Formula & Symmetry & Theory & Result \\
\hline
tetragonal CdAlGeAs₃ & P-4 & r2SCAN+rVV10 & ΔEf -0.28 eV per atom \\
SrY3Cu4O8 & R-3m & r²SCAN & max. atomic moment 0.18 Bohr magnetons; magnetization 0.05 T; magnitude of the spin polarization at the Fermi level 97 %; E(lowest non-FM order) − E(FM) 4 meV per magnetic atom \\